First-principles data

Q: What does r²SCAN+rVV10//rev-vdW-DF2 give for BHF* on Ir(211) (remark: the same calculation in rev-vdW-DF2 missed its lab check; some starts fell apart, so it may be short-lived)?
A: The formation energy referenced to gas-phase BH3, HF and H2 is -2.90 eV.

Q: What does rev-vdW-DF2 give for Ta(HN(CH3)2)(N(CH3)2)4(NH2) adsorbed on N-terminated ε-TaN(10-11) (remark: this method missed its lab check)?
A: The formation energy taking Ta(s), CH4(g), NH3(g) and H2(g) as the reference states is 5.40 eV.

Q: What does r²SCAN+rVV10//rev-vdW-DF2 give for PF* on Rh(111) (remark: the same calculation in rev-vdW-DF2 missed its lab check; the slab's lower magnetic state isn't used)?
A: The formation energy referenced to gas-phase HF, PH3 and H2 is -2.94 eV.

Q: What does HISS give for a vacant O site near the interface of orthorhombic-phase Hf0.5Zr0.5O2(100) on amorphous SiO2 (5.8 Å into the amorphous SiO2 from interface 2, at a site bonded to 2 Si, Fermi level at the VBM of orthorhombic Hf0.5Zr0.5O2, against O2 molecules) (remark: one site in one model; not checked against measurements)?
A: The E_form(q = +2) is 1.68 eV, the E_form(q = +1) is 3.51 eV and the E_form(q = 0) is 4.97 eV.